Relaxed structures from a DFT study of interstitial C near the interface of SiO2 on the polar faces of 4H-SiC (model 3)

They can include metastable forms and reference structures, such as a clean host or a free molecule. Learned potentials proposed many of the starting structures, and made any amorphous part.

A periodic cell (C92H8O62Si119, charge +2), relaxed in r2SCAN:
281
Lattice="11.0972 0 0 -0.4268 11.089 0 -0.2774 0.1456 26.3739" pbc="T T T"
C 4.126 4.491 0.581
C 3.278 7.481 0.563
C 0.041 0.057 0.724
C 8.032 0.787 0.653
C 5.029 1.525 0.679
C 1.96 2.178 0.734
C 10.128 3.009 0.707
C 7.13 3.761 0.657
C 1.162 5.205 0.692
C 9.285 5.957 0.747
C 6.308 6.706 0.738
C 5.507 9.646 0.657
C 0.335 8.174 0.751
C 8.507 8.98 0.791
C 2.418 10.414 0.819
Si 9.77 1.26 1.244
Si 3.716 2.75 1.206
Si 2.871 5.734 1.212
Si 6.737 2.025 1.28
Si 0.726 3.489 1.302
Si 8.841 4.234 1.286
Si 5.846 4.977 1.274
Si -0.107 6.44 1.264
Si 8.025 7.201 1.294
Si 5.013 7.943 1.269
Si 2.038 8.661 1.323
Si 7.171 10.185 1.339
Si 4.192 10.885 1.255
Si 10.227 9.455 1.354
Si 1.624 0.537 1.602
C 3.719 2.759 3.15
C 2.882 5.721 3.148
C 9.728 1.276 3.185
C 6.723 2.02 3.182
C 0.745 3.487 3.209
C 8.847 4.228 3.196
C 5.854 4.981 3.18
C -0.107 6.413 3.164
C 8.017 7.208 3.201
C 5.019 7.939 3.183
C 2.061 8.669 3.227
C 10.166 9.438 3.248
C 7.163 10.162 3.224
C 4.17 10.891 3.183
C 1.611 0.522 3.399
Si 1.604 6.953 3.73
Si 9.741 7.702 3.738
Si 6.299 0.298 3.827
Si 8.432 2.5 3.813
Si 5.433 3.253 3.797
Si 2.453 3.994 3.795
Si 10.556 4.709 3.813
Si 7.573 5.468 3.803
Si 4.578 6.218 3.801
Si 6.733 8.431 3.818
Si 3.758 9.173 3.826
Si 8.872 10.657 3.839
Si 3.337 1.045 3.864
Si 0.315 1.776 3.883
Si 0.761 9.844 3.938
C 0.24 7.764 5.21
C 6.306 0.29 5.729
C 8.427 2.499 5.721
C 5.444 3.265 5.706
C 2.441 4.014 5.715
C 10.55 4.689 5.736
C 7.583 5.476 5.714
C 4.543 6.233 5.714
C 1.455 7.008 5.73
C 9.898 7.676 5.73
C 6.765 8.416 5.727
C 3.763 9.18 5.738
C 8.868 10.65 5.747
C 3.339 1.065 5.761
C 0.318 1.787 5.774
C 0.788 9.968 5.83
Si 6.718 2.018 6.348
Si 5.847 4.986 6.347
Si 1.632 0.61 6.421
Si 9.712 1.294 6.384
Si 3.75 2.786 6.368
Si 0.757 3.486 6.39
Si 8.834 4.21 6.36
Si 2.884 5.685 6.399
Si 7.984 7.162 6.391
Si 5.027 7.936 6.373
Si 2.091 8.782 6.45
Si 10.169 9.529 6.449
Si 7.16 10.152 6.372
Si 4.183 10.916 6.383
Si -0.15 6.261 6.551
C 6.719 2.019 8.227
C 3.733 2.782 8.248
C 8.867 4.245 8.238
C 5.861 4.993 8.228
C 8.033 7.204 8.248
C 1.61 0.568 8.307
C 9.716 1.28 8.256
C 0.76 3.514 8.277
C 2.868 5.736 8.264
C -0.094 6.461 8.345
C 5.015 7.937 8.254
C 2.039 8.676 8.304
C 10.149 9.42 8.306
C 7.16 10.141 8.254
C 4.164 10.897 8.261
Si 7.148 3.749 8.846
Si 8.006 0.785 8.874
Si 5.004 1.543 8.883
Si 2.046 2.29 8.942
Si 10.143 3 8.893
Si 4.157 4.491 8.9
Si 9.276 5.961 8.929
Si 6.305 6.715 8.879
Si 3.317 7.444 8.941
Si 8.44 8.925 8.938
Si 5.447 9.665 8.896
Si 2.465 10.422 8.938
Si 10.994 0.076 8.953
Si 1.191 5.216 8.963
Si 0.334 8.208 8.976
C 8.001 0.772 10.739
C 7.157 3.757 10.702
C 6.32 6.719 10.748
C 10.981 0.067 10.849
C 4.991 1.54 10.76
C 2.044 2.294 10.838
C 10.146 2.994 10.763
C 4.143 4.497 10.784
C 1.177 5.241 10.836
C 9.312 5.982 10.79
C 3.298 7.436 10.837
C 8.455 8.906 10.839
C 5.441 9.653 10.772
C 2.454 10.409 10.818
C 0.336 8.212 10.875
Si 6.718 2.023 11.3
Si 8.873 4.241 11.336
Si 5.874 4.988 11.323
Si 9.661 1.295 11.448
Si 0.736 3.514 11.441
Si 5.024 7.925 11.409
Si 7.152 10.142 11.405
Si 4.172 10.896 11.409
Si 1.605 0.564 11.46
Si 3.76 2.784 11.489
Si 2.875 5.706 11.504
Si -0.088 6.48 11.494
Si 8.019 7.164 11.464
Si 2.052 8.702 11.515
Si 10.146 9.442 11.54
C 6.713 2.004 13.104
C 8.901 4.258 13.148
C 5.855 4.994 13.133
C 1.604 0.595 13.333
C 0.705 3.523 13.309
C 5.027 7.888 13.273
C 7.138 10.116 13.27
C 4.188 10.89 13.283
C 9.61 1.304 13.364
C 2.865 5.683 13.449
C -0.065 6.493 13.399
C 8.024 7.117 13.38
C 2.08 8.729 13.436
C 3.79 2.789 13.458
C 10.153 9.466 13.489
Si 6.321 0.339 13.789
Si 3.359 1.031 13.935
Si 0.236 1.8 13.865
Si 8.279 2.658 13.882
Si 5.646 3.307 13.908
Si 10.508 4.763 13.911
Si 7.532 5.27 13.903
Si 4.633 6.147 13.885
Si 6.736 8.36 13.867
Si 9.713 7.69 14.039
Si 3.854 9.169 13.982
Si 8.774 10.667 14.019
Si 2.385 3.919 14.066
Si 1.651 7.004 14.057
Si 0.806 10 14.088
C 7.157 3.735 15.124
O 6.445 0.561 15.399
O 0.086 1.869 15.472
O 10.194 4.828 15.53
O 4.861 5.944 15.488
H 9.699 7.66 15.52
O 6.696 8.259 15.487
O 3.422 0.849 15.552
O 4.223 9.153 15.606
O 8.451 10.679 15.645
O 2.044 3.638 15.689
O 1.776 7.21 15.683
O 1.015 10.25 15.724
H 7.159 3.729 16.21
Si 1.007 2.65 16.547
Si 5.54 8.752 16.518
Si 7.105 11.11 16.474
Si 2.402 0.171 16.615
Si 10.5 4.886 17.122
Si 4.707 6.046 17.091
Si 1.862 6.757 17.242
O 6.291 9.959 17.295
O 1.704 1.449 17.353
O 7.909 1.216 17.466
O -0.008 3.432 17.528
O 0.582 5.876 17.493
O 3.17 5.86 17.486
O 5.194 7.538 17.521
O 5.517 4.865 17.808
O 2.734 10.528 17.819
O 9.309 5.5 18.03
O 1.833 7.854 18.424
Si 7.607 1.673 18.968
O 7.044 3.184 19.018
Si 5.729 4.102 19.218
O 10.507 7.651 19.42
Si 2.587 10.53 19.436
Si 9.621 6.276 19.451
O 4.47 3.171 19.63
O 6.54 0.678 19.692
Si 0.906 8.224 19.717
O 9.006 1.613 19.779
O 1.158 9.833 19.837
O 3.837 9.612 19.924
O 8.176 6.683 20.022
O 3.075 0.935 20.068
O 5.98 5.217 20.358
O 10.42 5.174 20.352
O 5.878 7.873 20.509
Si 3.858 2.176 20.765
Si 6.769 6.558 20.792
Si 4.78 8.934 21.046
O 1.354 7.62 21.166
Si 6.289 0.596 21.304
Si 9.06 1.694 21.384
O 5.043 1.547 21.679
O 2.929 3.039 21.761
O 9.405 3.192 21.838
Si 10.356 4.492 21.814
O 5.583 10.157 21.767
O 10.148 0.671 21.994
O 7.621 1.216 21.991
O 2.799 5.692 22.085
O 3.817 8.125 22.056
Si 2.47 7.268 22.28
O 0.692 4.135 22.441
O 7.104 6.404 22.378
Si 2.293 4.247 22.609
O 9.651 5.566 22.778
O 8.744 9.639 23.237
Si 8.262 6.006 23.417
Si 9.513 11.057 23.419
O 2.017 7.58 23.853
O -0.116 11.005 24.098
O 2.698 4.193 24.202
O 8.677 7.28 24.312
Si 8.066 8.742 24.396
O 9.054 0.821 24.466
O 7.768 4.929 24.497
O 6.459 8.619 24.518
O 5.279 4.111 24.592
O 7.17 2.434 24.65
O 4.103 6.404 24.748
O 3.961 9.117 24.675
O 5.964 11.111 24.654
Si 3.18 7.726 25.013
Si 3.921 4.818 25.073
Si 7.608 0.99 25.162
Si 6.764 3.878 25.166
Si 5.389 9.679 25.163
Si 0.83 0.397 25.532
O 1.365 1.972 25.69
O 8.548 9.444 25.773
O 1.755 10.558 25.772
H 4.758 1.654 25.953
H 9.882 3.177 25.981
H 0.853 5.314 25.965
H 9.009 6.107 26.031
H 6.045 6.852 26.016
H 0.066 8.352 26.026

A periodic cell (C92H8O62Si119, charge +2), relaxed in r2SCAN:
281
Lattice="11.0972 0 0 -0.4268 11.089 0 -0.2774 0.1456 26.3739" pbc="T T T"
C 7.105 3.755 0.641
C 4.107 4.484 0.567
C 3.257 7.479 0.551
C 0.025 0.052 0.728
C 8.017 0.785 0.651
C 5.011 1.52 0.677
C 1.943 2.179 0.732
C 10.11 3.006 0.704
C 1.132 5.206 0.67
C 9.229 5.949 0.702
C 6.279 6.705 0.732
C 0.309 8.176 0.72
C 5.49 9.644 0.657
C 8.489 8.977 0.795
C 2.403 10.417 0.819
Si 9.755 1.257 1.246
Si 3.7 2.747 1.203
Si 2.851 5.725 1.179
Si -0.172 6.439 1.202
Si 6.721 2.022 1.275
Si 0.709 3.491 1.297
Si 8.813 4.23 1.27
Si 5.827 4.973 1.264
Si 7.993 7.199 1.295
Si 4.989 7.941 1.266
Si 2.01 8.66 1.297
Si 7.157 10.183 1.341
Si 4.179 10.882 1.255
Si 10.21 9.446 1.364
Si 1.606 0.541 1.599
C 3.708 2.76 3.15
C 2.865 5.716 3.123
C -0.195 6.43 3.084
C 9.72 1.272 3.183
C 6.71 2.016 3.176
C 0.735 3.496 3.208
C 8.822 4.224 3.176
C 5.835 4.975 3.168
C 7.984 7.209 3.193
C 4.989 7.939 3.183
C 2.016 8.657 3.223
C 7.155 10.16 3.223
C 4.153 10.884 3.182
C 10.168 9.42 3.261
C 1.605 0.536 3.398
Si 1.511 6.907 3.528
Si 6.293 0.296 3.826
Si 8.422 2.497 3.808
Si 5.427 3.25 3.797
Si 2.447 3.996 3.801
Si 10.526 4.717 3.786
Si 7.555 5.468 3.802
Si 4.572 6.214 3.794
Si 9.688 7.691 3.805
Si 6.708 8.434 3.822
Si 3.732 9.169 3.83
Si 3.335 1.047 3.866
Si 0.3 1.788 3.886
Si 0.757 9.881 3.925
Si 8.87 10.65 3.852
C 1.208 6.792 5.376
C 6.323 0.305 5.728
C 8.436 2.499 5.716
C 5.448 3.254 5.709
C 2.472 4.021 5.733
C 10.542 4.7 5.711
C 7.588 5.472 5.711
C 4.642 6.22 5.711
C 9.688 7.705 5.726
C 6.724 8.438 5.726
C 3.794 9.22 5.742
C 3.334 1.053 5.763
C 0.326 1.798 5.774
C 0.781 9.901 5.82
C 8.885 10.645 5.752
C 2.124 7.132 6.172
Si 1.614 0.584 6.412
Si 9.719 1.284 6.382
Si 6.733 2.023 6.352
Si 3.76 2.763 6.377
Si 0.76 3.515 6.39
Si 8.836 4.212 6.351
Si 5.91 4.962 6.351
Si 10.757 6.386 6.42
Si 7.976 7.202 6.362
Si 5.043 7.952 6.381
Si 10.15 9.419 6.417
Si 7.172 10.155 6.37
Si 4.212 10.947 6.39
Si 3.12 5.572 6.519
Si 2.168 8.946 6.569
C 6.735 2.024 8.233
C 8.883 4.25 8.23
C 5.879 4.985 8.238
C 8.023 7.207 8.244
C 1.616 0.569 8.305
C 9.727 1.284 8.255
C 3.748 2.776 8.259
C 0.77 3.521 8.271
C 2.921 5.709 8.345
C -0.072 6.482 8.258
C 5.021 7.939 8.263
C 10.154 9.424 8.3
C 7.168 10.145 8.255
C 4.178 10.906 8.271
C 2.062 8.725 8.387
Si 10.997 0.067 8.947
Si 8.021 0.786 8.875
Si 5.025 1.545 8.896
Si 2.052 2.295 8.941
Si 10.155 3.003 8.887
Si 7.172 3.752 8.853
Si 1.189 5.23 8.936
Si 9.296 5.979 8.902
Si 6.321 6.714 8.887
Si 8.45 8.922 8.933
Si 5.461 9.668 8.903
Si 4.197 4.463 8.952
Si 3.34 7.454 8.978
Si 0.331 8.217 8.969
Si 2.481 10.46 8.986
C 8.014 0.776 10.742
C 7.175 3.761 10.709
C -0.102 0.071 10.85
C 5.008 1.543 10.772
C 2.057 2.301 10.84
C 10.16 2.999 10.759
C 4.166 4.489 10.819
C 1.186 5.252 10.821
C 9.331 5.99 10.773
C 6.329 6.721 10.758
C 8.466 8.911 10.839
C 5.453 9.657 10.781
C 3.314 7.442 10.861
C 0.347 8.216 10.875
C 2.47 10.429 10.852
Si 6.737 2.028 11.308
Si 8.893 4.25 11.331
Si 5.896 4.992 11.342
Si 9.677 1.299 11.447
Si 0.748 3.524 11.435
Si 5.04 7.928 11.423
Si 7.167 10.146 11.409
Si 4.191 10.903 11.428
Si 1.612 0.576 11.474
Si 3.774 2.78 11.508
Si 2.884 5.708 11.51
Si -0.075 6.487 11.489
Si 8.035 7.168 11.46
Si 2.061 8.71 11.526
Si 10.158 9.447 11.538
C 6.729 2.009 13.112
C 8.917 4.266 13.145
C 5.872 4.999 13.149
C 1.615 0.604 13.344
C 0.719 3.531 13.306
C 5.041 7.893 13.286
C 7.152 10.12 13.276
C 4.204 10.895 13.299
C 9.624 1.31 13.364
C -0.051 6.499 13.397
C 8.041 7.122 13.378
C 2.091 8.736 13.446
C 3.804 2.791 13.473
C 2.875 5.687 13.453
C 10.165 9.472 13.49
Si 6.337 0.344 13.798
Si 3.372 1.035 13.949
Si 0.247 1.809 13.867
Si 8.297 2.665 13.882
Si 5.663 3.311 13.92
Si 10.523 4.77 13.908
Si 7.552 5.277 13.909
Si 4.644 6.151 13.892
Si 6.753 8.363 13.872
Si 9.728 7.696 14.038
Si 3.868 9.173 13.994
Si 8.789 10.673 14.021
Si 2.396 3.924 14.071
Si 1.661 7.009 14.06
Si 0.815 10.007 14.093
C 7.182 3.739 15.131
O 6.458 0.563 15.407
O 0.089 1.884 15.474
O 10.209 4.833 15.527
O 4.859 5.946 15.495
H 9.714 7.664 15.519
O 6.715 8.257 15.492
O 3.43 0.849 15.565
O 4.239 9.152 15.618
O 8.467 10.686 15.648
O 2.051 3.646 15.694
O 1.785 7.211 15.687
O 1.015 10.256 15.73
H 7.19 3.732 16.217
Si 5.56 8.75 16.524
Si 7.12 11.111 16.478
Si 2.402 0.176 16.621
Si 1.012 2.659 16.551
Si 10.506 4.892 17.119
Si 4.712 6.048 17.098
Si 1.865 6.764 17.248
O 6.312 9.957 17.3
O 1.706 1.456 17.356
O 7.916 1.219 17.471
O -0.003 3.44 17.533
O 0.584 5.884 17.499
O 3.175 5.874 17.503
O 5.214 7.535 17.528
O 5.516 4.857 17.806
O 2.727 10.529 17.826
O 9.307 5.505 18.018
O 1.825 7.865 18.425
Si 7.603 1.67 18.971
O 7.04 3.181 19.028
Si 5.722 4.098 19.218
Si 9.608 6.28 19.441
O 10.495 7.655 19.417
Si 2.571 10.533 19.44
O 4.463 3.168 19.629
O 6.536 0.673 19.692
Si 0.892 8.23 19.715
O 9.002 1.607 19.784
O 1.14 9.839 19.839
O 3.819 9.616 19.933
O 8.159 6.688 20.002
O 3.059 0.938 20.072
O 10.399 5.176 20.346
O 5.968 5.218 20.356
O 5.862 7.875 20.496
Si 3.85 2.175 20.764
Si 6.755 6.563 20.777
Si 4.767 8.933 21.045
O 1.341 7.625 21.163
Si 6.28 0.591 21.304
Si 9.049 1.691 21.388
O 5.034 1.543 21.677
O 2.922 3.038 21.761
O 9.386 3.192 21.837
Si 10.338 4.491 21.805
O 5.574 10.152 21.768
O 10.141 0.673 22
O 7.612 1.209 21.994
O 2.781 5.69 22.077
O 3.808 8.118 22.055
Si 2.456 7.267 22.273
O 0.676 4.129 22.425
O 7.095 6.418 22.362
Si 2.275 4.246 22.599
O 9.638 5.563 22.775
O 8.727 9.639 23.238
Si 8.245 6.008 23.403
Si 9.5 11.054 23.421
O 2.003 7.58 23.845
O -0.129 10.995 24.1
O 2.671 4.194 24.195
O 8.664 7.279 24.3
Si 8.053 8.74 24.398
O 9.045 0.819 24.471
O 7.733 4.929 24.473
O 6.447 8.615 24.522
O 7.158 2.429 24.64
O 5.253 4.094 24.575
O 4.087 6.398 24.741
O 3.949 9.114 24.671
O 5.952 11.107 24.654
Si 3.168 7.723 25.002
Si 6.741 3.872 25.149
Si 3.902 4.81 25.059
Si 7.596 0.988 25.16
Si 5.377 9.676 25.163
Si 0.811 0.394 25.534
O 1.348 1.968 25.689
O 8.536 9.436 25.777
O 1.744 10.56 25.773
H 0.836 5.292 25.944
H 4.74 1.648 25.951
H 9.873 3.169 25.978
H 8.9 6.088 25.99
H 6.015 6.852 26.01
H 0.041 8.386 25.996

A periodic cell (C92H8O62Si119, charge +1, net moment 1 μB), relaxed in r2SCAN:
281
Lattice="11.0972 0 0 -0.4268 11.089 0 -0.2774 0.1456 26.3739" pbc="T T T"
C 7.107 3.747 0.64
C 4.109 4.473 0.561
C 3.255 7.473 0.552
C 0.023 0.044 0.732
C 8.016 0.778 0.655
C 5.009 1.511 0.682
C 1.941 2.171 0.739
C 10.111 3.001 0.709
C 1.133 5.2 0.674
C 9.226 5.943 0.699
C 6.276 6.698 0.733
C 0.307 8.17 0.722
C 5.489 9.636 0.661
C 8.487 8.971 0.8
C 2.4 10.405 0.821
Si 3.699 2.739 1.211
Si 2.855 5.716 1.189
Si -0.175 6.434 1.21
Si 9.755 1.252 1.254
Si 6.718 2.015 1.282
Si 0.709 3.487 1.308
Si 8.815 4.225 1.277
Si 5.827 4.965 1.268
Si 7.991 7.191 1.302
Si 4.985 7.933 1.275
Si 2.007 8.649 1.313
Si 7.155 10.176 1.35
Si 4.173 10.873 1.266
Si 10.211 9.437 1.375
Si 1.606 0.53 1.608
C 2.88 5.706 3.109
C -0.206 6.424 3.078
C 9.719 1.268 3.187
C 6.709 2.009 3.179
C 3.707 2.752 3.152
C 0.737 3.493 3.213
C 8.821 4.218 3.178
C 5.839 4.966 3.165
C 7.977 7.205 3.195
C 4.986 7.934 3.185
C 2.012 8.634 3.221
C 7.152 10.156 3.227
C 4.149 10.873 3.188
C 10.165 9.414 3.266
C 1.602 0.522 3.405
Si 1.508 6.869 3.571
Si 6.287 0.289 3.833
Si 8.421 2.495 3.813
Si 5.425 3.244 3.8
Si 2.451 4.001 3.808
Si 10.527 4.719 3.795
Si 7.557 5.463 3.807
Si 4.577 6.206 3.798
Si 9.684 7.685 3.817
Si 6.701 8.429 3.827
Si 3.717 9.154 3.842
Si 3.331 1.04 3.872
Si 0.302 1.784 3.892
Si 0.759 9.856 3.938
Si 8.87 10.646 3.857
C 1.163 6.779 5.347
C 6.313 0.303 5.733
C 8.432 2.501 5.72
C 5.45 3.251 5.71
C 2.483 4.031 5.733
C 10.534 4.71 5.714
C 7.596 5.469 5.714
C 4.688 6.207 5.706
C 9.631 7.72 5.731
C 6.706 8.445 5.728
C 3.329 1.052 5.767
C 0.327 1.803 5.778
C 3.773 9.211 5.752
C 0.771 9.89 5.831
C 8.877 10.653 5.755
C 2.125 7.113 6.17
Si 8.844 4.218 6.348
Si 5.92 4.961 6.346
Si 1.61 0.574 6.412
Si 9.718 1.29 6.38
Si 6.73 2.022 6.35
Si 3.755 2.77 6.373
Si 0.765 3.535 6.38
Si 10.766 6.433 6.375
Si 7.956 7.209 6.36
Si 5.03 7.948 6.375
Si 10.135 9.416 6.413
Si 7.164 10.157 6.368
Si 4.198 10.933 6.39
Si 3.126 5.624 6.485
Si 2.137 8.884 6.587
C 6.734 2.028 8.234
C 8.883 4.255 8.232
C 5.881 4.986 8.239
C -0.076 6.497 8.243
C 8.014 7.211 8.247
C 1.614 0.574 8.309
C 9.726 1.29 8.257
C 3.748 2.779 8.259
C 0.77 3.53 8.267
C 2.929 5.715 8.338
C 5.017 7.942 8.264
C 10.148 9.429 8.302
C 7.164 10.149 8.257
C 4.175 10.91 8.276
C 2.062 8.745 8.417
Si 7.173 3.758 8.849
Si 10.996 0.072 8.942
Si 8.019 0.791 8.871
Si 5.023 1.549 8.891
Si 2.05 2.302 8.932
Si 10.157 3.012 8.88
Si 4.191 4.473 8.942
Si 1.192 5.247 8.914
Si 9.301 5.989 8.887
Si 6.316 6.716 8.883
Si 8.446 8.925 8.928
Si 5.456 9.671 8.899
Si 3.332 7.459 8.974
Si 0.333 8.224 8.965
Si 2.477 10.464 8.992
C 8.013 0.781 10.742
C 7.175 3.766 10.71
C 5.008 1.549 10.772
C 2.056 2.308 10.839
C 10.16 3.005 10.757
C 4.166 4.494 10.817
C 1.185 5.261 10.812
C 9.33 5.997 10.767
C 6.326 6.725 10.759
C 8.463 8.917 10.839
C 5.451 9.663 10.783
C -0.103 0.078 10.851
C 3.313 7.448 10.864
C 0.344 8.223 10.877
C 2.47 10.442 10.862
Si 6.736 2.034 11.304
Si 8.893 4.258 11.323
Si 5.893 4.996 11.336
Si 9.677 1.306 11.441
Si 0.748 3.533 11.426
Si 5.038 7.933 11.419
Si 7.164 10.151 11.405
Si 4.19 10.91 11.427
Si 1.612 0.585 11.472
Si 3.773 2.788 11.5
Si 2.883 5.713 11.499
Si -0.076 6.494 11.48
Si 8.034 7.172 11.451
Si 2.06 8.718 11.521
Si 10.156 9.452 11.532
C 6.729 2.014 13.112
C 8.917 4.272 13.141
C 5.871 5.005 13.147
C 1.613 0.612 13.347
C 0.72 3.538 13.303
C 5.041 7.899 13.286
C 7.152 10.126 13.276
C 4.205 10.902 13.302
C 9.624 1.317 13.362
C -0.052 6.504 13.394
C 8.041 7.127 13.375
C 2.091 8.742 13.449
C 3.804 2.797 13.473
C 2.874 5.692 13.451
C 10.164 9.478 13.489
Si 6.338 0.35 13.796
Si 3.371 1.041 13.946
Si 0.246 1.816 13.863
Si 8.298 2.671 13.877
Si 5.663 3.317 13.916
Si 10.524 4.777 13.9
Si 7.552 5.283 13.903
Si 4.643 6.156 13.885
Si 6.753 8.369 13.867
Si 9.728 7.701 14.032
Si 3.867 9.179 13.991
Si 8.789 10.678 14.016
Si 2.396 3.931 14.065
Si 1.66 7.014 14.055
Si 0.813 10.013 14.089
C 7.184 3.745 15.128
O 6.459 0.569 15.409
O 0.087 1.891 15.471
O 10.214 4.84 15.525
O 4.856 5.954 15.493
H 9.715 7.668 15.514
O 6.717 8.262 15.49
O 3.429 0.856 15.565
O 4.238 9.156 15.619
O 8.469 10.691 15.647
O 2.051 3.652 15.694
O 1.781 7.211 15.687
O 1.011 10.261 15.731
H 7.193 3.738 16.214
Si 1.012 2.664 16.545
Si 5.561 8.754 16.519
Si 7.122 11.114 16.474
Si 2.398 0.181 16.616
Si 10.508 4.896 17.114
Si 4.713 6.054 17.093
Si 1.865 6.766 17.244
O 6.314 9.96 17.299
O 1.703 1.461 17.355
O 7.92 1.218 17.473
O -0.003 3.444 17.531
O 0.586 5.885 17.507
O 3.177 5.88 17.506
O 5.218 7.539 17.527
O 5.515 4.86 17.8
O 2.721 10.532 17.823
O 9.308 5.508 18.015
O 1.824 7.867 18.424
Si 7.606 1.673 18.971
O 7.043 3.185 19.024
Si 5.723 4.1 19.211
Si 9.611 6.277 19.44
O 10.496 7.654 19.422
Si 2.573 10.531 19.436
O 4.466 3.166 19.621
O 6.534 0.68 19.691
Si 0.896 8.228 19.717
O 9.002 1.609 19.788
O 1.144 9.837 19.842
O 3.824 9.616 19.925
O 8.162 6.682 20.005
O 3.061 0.937 20.068
O 5.965 5.22 20.348
O 10.403 5.169 20.34
O 5.868 7.877 20.499
Si 3.849 2.177 20.758
Si 6.756 6.56 20.78
Si 4.77 8.934 21.043
O 1.344 7.621 21.163
Si 6.279 0.597 21.303
Si 9.051 1.69 21.394
O 5.03 1.547 21.674
O 2.917 3.043 21.746
O 9.396 3.19 21.839
Si 10.342 4.494 21.805
O 5.574 10.157 21.762
O 10.133 0.663 22.003
O 7.608 1.219 21.992
O 3.808 8.121 22.048
O 2.788 5.692 22.074
Si 2.459 7.268 22.279
O 0.681 4.138 22.425
O 7.091 6.404 22.362
Si 2.281 4.248 22.6
O 9.637 5.572 22.76
O 8.725 9.633 23.242
Si 8.244 6 23.405
Si 9.496 11.048 23.431
O 2.003 7.581 23.845
O -0.133 10.997 24.105
O 2.683 4.183 24.188
O 8.656 7.273 24.297
Si 8.046 8.735 24.404
O 9.035 0.818 24.468
O 7.75 4.903 24.461
O 6.44 8.608 24.516
O 7.143 2.416 24.64
O 5.264 4.107 24.564
O 4.078 6.393 24.735
O 3.947 9.107 24.67
O 5.951 11.096 24.655
Si 3.163 7.719 25.015
Si 3.908 4.805 25.064
Si 7.589 0.98 25.171
Si 6.744 3.864 25.154
Si 5.373 9.668 25.173
Si 0.81 0.389 25.544
O 1.344 1.964 25.693
O 8.527 9.432 25.779
O 1.742 10.557 25.772
H 0.835 5.284 25.948
H 4.737 1.637 25.956
H 9.876 3.164 25.984
H 8.892 6.077 25.989
H 6.01 6.847 26.011
H 0.039 8.386 25.999
